DFT results

We ran r2SCAN+rVV10 on MgIn2SnAs4 (I-42m) and found that its crystal elongation from the Wulff construction is 1, its flatness of the equilibrium crystal habit is 1.01, its largest {hkl} Wulff area fraction is 50 %, its average surface energy γ_avg of the Wulff particle is 0.763 J/m², its E_f of a 5 nm nanoparticle is -0.212 eV per atom and its Wulff crystal sphericity is 0.94.
We ran r2SCAN meta-GGA on ZrCo4Ga3 (R-3m) and found that its crystal elongation from the Wulff construction is 1, its flatness of the equilibrium crystal habit is 1.06, its average surface energy γ_avg of the Wulff particle is 1.693 J/m² and its E_f of a 5 nm nanoparticle is -0.090 eV per atom.
We ran r2SCAN+rVV10 on BeGeAs2 (I-42d) and found that its crystal elongation from the Wulff construction is 1.02, its flatness of the equilibrium crystal habit is 1, its largest {hkl} Wulff area fraction is 27 %, its average surface energy γ_avg of the Wulff particle is 1.13 J/m², its E_f of a 5 nm nanoparticle is -0.072 eV per atom and its Wulff crystal sphericity is 0.96.
We ran r2SCAN meta-GGA on Pd13Se2 (P-1) and found that its crystal elongation from the Wulff construction is 1.06, its flatness of the equilibrium crystal habit is 1.177, its largest {hkl} Wulff area fraction is 25 %, its average surface energy γ_avg of the Wulff particle is 1.11 J/m², its E_f of a 5 nm nanoparticle is 0.062 eV per atom and its Wulff crystal sphericity is 0.93.
We ran r2SCAN meta-GGA on orthorhombic Co₅Ga₆ intermetallic (Immm, no. 71) and found that its crystal elongation from the Wulff construction is 1.05, its flatness of the equilibrium crystal habit is 1.03, its average surface energy γ_avg of the Wulff particle is 1.587 J/m², its E_f of a 5 nm nanoparticle is -0.026 eV per atom and its Wulff crystal sphericity is 0.95.
When orthorhombic scandium titanium nitride ScTi₂N₂ (Immm, no. 71) is calculated with r2SCAN meta-GGA, the crystal elongation from the Wulff construction is 1.16, the flatness of the equilibrium crystal habit is 1.011, the largest {hkl} Wulff area fraction is 62 %, the average surface energy γ_avg of the Wulff particle is 1.72 J/m², the E_f of a 5 nm nanoparticle is -1.506 eV per atom and the Wulff crystal sphericity is 0.83.
When orthorhombic hafnium osmium silicide HfOsSi (Ima2, no. 46) is calculated with r2SCAN meta-GGA, the crystal elongation from the Wulff construction is 1, the flatness of the equilibrium crystal habit is 1.09, the largest {hkl} Wulff area fraction is 48 %, the average surface energy γ_avg of the Wulff particle is 2.39 J/m², the E_f of a 5 nm nanoparticle is -0.610 eV per atom and the Wulff crystal sphericity is 0.94.
When orthorhombic Eu1 K2 O8 P1 W1 (Ibca, no. 73) is calculated with r2SCAN meta-GGA, the crystal elongation from the Wulff construction is 1.13, the flatness of the equilibrium crystal habit is 2, the largest {hkl} Wulff area fraction is 48 %, the average surface energy γ_avg of the Wulff particle is 0.385 J/m², the E_f of a 5 nm nanoparticle is -2.612 eV per atom and the Wulff crystal sphericity is 0.78.
We ran r2SCAN+U on triclinic calcium manganese pyrophosphate (P1̄, no. 2) and found that its crystal elongation from the Wulff construction is 1.082, its flatness of the equilibrium crystal habit is 1.52, its largest {hkl} Wulff area fraction is 28 %, its average surface energy γ_avg of the Wulff particle is 0.54 J/m², its E_f of a 5 nm nanoparticle is -2.727 eV per atom and its Wulff crystal sphericity is 0.84.
When clinopyroxene MgGeO3 (C2/c) is calculated with r2SCAN meta-GGA, the crystal elongation from the Wulff construction is 1.19, the flatness of the equilibrium crystal habit is 1.19, the largest {hkl} Wulff area fraction is 44 %, the average surface energy γ_avg of the Wulff particle is 1.15 J/m², the E_f of a 5 nm nanoparticle is -2.244 eV per atom and the Wulff crystal sphericity is 0.898.
When monoclinic cesium cobalt oxide CsCo₃O₆ (C2/m, no. 12) is calculated with r2SCAN meta-GGA, the crystal elongation from the Wulff construction is 1.04, the flatness of the equilibrium crystal habit is 2.26, the largest {hkl} Wulff area fraction is 48 %, the average surface energy γ_avg of the Wulff particle is 0.618 J/m² and the E_f of a 5 nm nanoparticle is -1.294 eV per atom.
We ran r2SCAN meta-GGA on orthorhombic scandium nickel boride ScNiB₂ (Pnma, no. 62) and found that its crystal elongation from the Wulff construction is 1.03, its flatness of the equilibrium crystal habit is 1.123, its largest {hkl} Wulff area fraction is 29 %, its average surface energy γ_avg of the Wulff particle is 2.28 J/m², its E_f of a 5 nm nanoparticle is -0.509 eV per atom and its Wulff crystal sphericity is 0.94.
We ran r2SCAN+rVV10 on rhombohedral bismuth indium telluride BiInTe₂ (R3m, no. 160) and found that its crystal elongation from the Wulff construction is 1, its flatness of the equilibrium crystal habit is 1.271, its largest {hkl} Wulff area fraction is 30 %, its average surface energy γ_avg of the Wulff particle is 0.36 J/m², its E_f of a 5 nm nanoparticle is -0.147 eV per atom and its Wulff crystal sphericity is 0.94.
We ran r2SCAN meta-GGA on monoclinic Fe₃Ni₈ intermetallic (C2/m, no. 12) and found that its crystal elongation from the Wulff construction is 1.005, its flatness of the equilibrium crystal habit is 1.01, its average surface energy γ_avg of the Wulff particle is 2.32 J/m² and its E_f of a 5 nm nanoparticle is 0.109 eV per atom.
When rhombohedral gallium hafnium nitride Ga₂Hf₅N₃ (R3̄m, no. 166) is calculated with r2SCAN meta-GGA, the crystal elongation from the Wulff construction is 1.34, the flatness of the equilibrium crystal habit is 1, the largest {hkl} Wulff area fraction is 31 %, the average surface energy γ_avg of the Wulff particle is 1.866 J/m², the E_f of a 5 nm nanoparticle is -1.124 eV per atom and the Wulff crystal sphericity is 0.93.
We ran r2SCAN+rVV10 on orthorhombic Ho₅CoBi₂ intermetallic (Pnma, no. 62) and found that its crystal elongation from the Wulff construction is 1.04, its flatness of the equilibrium crystal habit is 1.11, its largest {hkl} Wulff area fraction is 18 %, its average surface energy γ_avg of the Wulff particle is 1.10 J/m², its E_f of a 5 nm nanoparticle is -0.423 eV per atom and its Wulff crystal sphericity is 0.95.
When rhombohedral scandium indium sulfide Sc₂InS (R3̄m, no. 166) is calculated with r2SCAN+rVV10, the crystal elongation from the Wulff construction is 1.26, the flatness of the equilibrium crystal habit is 1, the largest {hkl} Wulff area fraction is 91 %, the average surface energy γ_avg of the Wulff particle is 1.04 J/m², the E_f of a 5 nm nanoparticle is -1.147 eV per atom and the Wulff crystal sphericity is 0.83.
We ran r2SCAN+rVV10 on LiGe3SbTe5 (R3m) and found that its crystal elongation from the Wulff construction is 1 and its flatness of the equilibrium crystal habit is 1.06.
When monoclinic barium tin arsenide Ba₃Sn₂As₄ (P2₁/c, no. 14) is calculated with r2SCAN+rVV10, the crystal elongation from the Wulff construction is 1.07, the flatness of the equilibrium crystal habit is 1.12, the largest {hkl} Wulff area fraction is 30 %, the average surface energy γ_avg of the Wulff particle is 0.62 J/m², the E_f of a 5 nm nanoparticle is -0.853 eV per atom and the Wulff crystal sphericity is 0.90.
We ran r2SCAN meta-GGA on Zr4N3 (C2/m) and found that its crystal elongation from the Wulff construction is 1, its flatness of the equilibrium crystal habit is 1.03, its largest {hkl} Wulff area fraction is 63 %, its average surface energy γ_avg of the Wulff particle is 1.67 J/m², its E_f of a 5 nm nanoparticle is -1.497 eV per atom and its Wulff crystal sphericity is 0.83.
We ran r2SCAN meta-GGA on weberite-type Dy₃TaO₇ (C222₁, no. 20) and found that its crystal elongation from the Wulff construction is 1.24, its flatness of the equilibrium crystal habit is 1.11, its largest {hkl} Wulff area fraction is 58 %, its average surface energy γ_avg of the Wulff particle is 1.08 J/m², its E_f of a 5 nm nanoparticle is -3.615 eV per atom and its Wulff crystal sphericity is 0.852.
We ran r2SCAN meta-GGA on Co20Al3B6 (Fm-3m) and found that its crystal elongation from the Wulff construction is 1, its flatness of the equilibrium crystal habit is 1, its largest {hkl} Wulff area fraction is 39 %, its average surface energy γ_avg of the Wulff particle is 2.441 J/m², its E_f of a 5 nm nanoparticle is -0.012 eV per atom and its Wulff crystal sphericity is 0.96.
We ran r2SCAN meta-GGA on hexagonal scandium nickel telluride Sc₆NiTe₂ (P6̄2m, no. 189) and found that its crystal elongation from the Wulff construction is 1.39, its flatness of the equilibrium crystal habit is 1, its largest {hkl} Wulff area fraction is 57 %, its average surface energy γ_avg of the Wulff particle is 0.95 J/m², its E_f of a 5 nm nanoparticle is -0.575 eV per atom and its Wulff crystal sphericity is 0.92.
When hexagonal CeZn₅ intermetallic (P6/mmm, no. 191) is calculated with r2SCAN+rVV10, the crystal elongation from the Wulff construction is 1.16, the flatness of the equilibrium crystal habit is 1, the largest {hkl} Wulff area fraction is 38 %, the average surface energy γ_avg of the Wulff particle is 1.37 J/m², the E_f of a 5 nm nanoparticle is -0.120 eV per atom and the Wulff crystal sphericity is 0.96.
When cubic perovskite ScRh₃B is calculated with r2SCAN meta-GGA, the crystal elongation from the Wulff construction is 1, the flatness of the equilibrium crystal habit is 1, the average surface energy γ_avg of the Wulff particle is 2.299 J/m², the E_f of a 5 nm nanoparticle is -0.561 eV per atom and the Wulff crystal sphericity is 0.98.
When rhombohedral strontium molybdenum oxide Sr₄MoO₆ (R3̄c, no. 167) is calculated with r2SCAN meta-GGA, the crystal elongation from the Wulff construction is 1.245, the flatness of the equilibrium crystal habit is 1, the average surface energy γ_avg of the Wulff particle is 0.95 J/m² and the E_f of a 5 nm nanoparticle is -2.665 eV per atom.
We ran r2SCAN+rVV10 on monoclinic As2 Ba1 O8 Ti1 (C2/m, no. 12) and found that its crystal elongation from the Wulff construction is 1.14, its flatness of the equilibrium crystal habit is 1.263, its largest {hkl} Wulff area fraction is 47 %, its average surface energy γ_avg of the Wulff particle is 0.79 J/m², its E_f of a 5 nm nanoparticle is -2.235 eV per atom and its Wulff crystal sphericity is 0.89.
When orthorhombic ScGa intermetallic (Cmcm, no. 63) is calculated with r2SCAN meta-GGA, the crystal elongation from the Wulff construction is 1.08, the flatness of the equilibrium crystal habit is 1.181, the largest {hkl} Wulff area fraction is 51 %, the average surface energy γ_avg of the Wulff particle is 1.20 J/m², the E_f of a 5 nm nanoparticle is -0.482 eV per atom and the Wulff crystal sphericity is 0.89.
We ran r2SCAN+rVV10 on Be2GeSiAs4 (I-4) and found that its crystal elongation from the Wulff construction is 1.04, its flatness of the equilibrium crystal habit is 1, its largest {hkl} Wulff area fraction is 33 %, its average surface energy γ_avg of the Wulff particle is 1.169 J/m², its E_f of a 5 nm nanoparticle is -0.095 eV per atom and its Wulff crystal sphericity is 0.96.
We ran r2SCAN meta-GGA on Sc3Sb2S (Immm) and found that its crystal elongation from the Wulff construction is 1.01, its flatness of the equilibrium crystal habit is 1.017, its largest {hkl} Wulff area fraction is 67 %, its average surface energy γ_avg of the Wulff particle is 0.52 J/m², its E_f of a 5 nm nanoparticle is -1.281 eV per atom and its Wulff crystal sphericity is 0.81.
We ran r2SCAN+rVV10 on orthorhombic Sr₃CuAu₂ intermetallic (Pnma, no. 62) and found that its crystal elongation from the Wulff construction is 1.23, its flatness of the equilibrium crystal habit is 1.086, its largest {hkl} Wulff area fraction is 43 %, its average surface energy γ_avg of the Wulff particle is 0.67 J/m², its E_f of a 5 nm nanoparticle is -0.384 eV per atom and its Wulff crystal sphericity is 0.92.
We ran r2SCAN+rVV10 on AuCu3-type lanthanum tristannide and found that its crystal elongation from the Wulff construction is 1, its flatness of the equilibrium crystal habit is 1, its largest {hkl} Wulff area fraction is 53 %, its average surface energy γ_avg of the Wulff particle is 0.751 J/m², its E_f of a 5 nm nanoparticle is -0.450 eV per atom and its Wulff crystal sphericity is 0.94.